PtRu3Zn (space group C2/c) by DFT (r2SCAN) → density of states within about 0.4 eV of the Fermi energy 0.906 states/eV per atom